DFT results

Q: What does RPBE give for the [001] asymmetric tilt Σ5 (670)/(9-20) GB of fcc-Ir (remark: the same calculation in r2SCAN missed its lab check)?
A: The specific grain boundary energy is 1.670 J m⁻².